Crystal  Case  Theory  Remark  Shortest bond length Hf-O [Å]  Longest bond length Hf-O [Å]  Bond length Hf-F (to the adsorbate) [Å]
clean m-HfO$_2$($\bar{1}$11)  surface Hf atom (bonded to 6 O, and to F of the adsorbate; 1.0 Å below the adsorbate-free surface's top heavy atom; one of 3 alike) beside reacted NF3 (split into NO (with O from the slab, with no bond to the surface) and 3 × F (on Hf)), coverage 0.76 × 10¹⁴ cm⁻²  r2SCAN+rVV10  other products may be lower  2.12  2.27  2.03